Calculated properties

CoSi2(111) (Si-terminated)/3C-SiC(111) (Si-terminated) CSL interface with Mn in place of Co, most compressed Co site substituted (one solute per 1.10 nm²), 9:13 commensurate cells, misorientation 13.9°, SiC strains 1.5% and 1.5% by r²SCAN (remark: not checked against measurements; an idealized interface, with no sites tried inside the SiC) → ΔE_seg from a substitutional site in bulk CoSi2 (negative = attractive) -0.12 eV
Ru substituting for Co at the coincidence interface of Si-terminated CoSi2(111) with Ru(0001), substituting on the most open Co site, one solute atom per 0.86 nm², matched at 7:13 surface cells, rotated by 5.2°, Ru strained by 2% and 2% by r²SCAN (remark: not checked against measurements; an idealized interface, with no sites tried inside the Ru) → ΔE_seg from a substitutional site in bulk CoSi2 (negative = attractive) -1.37 eV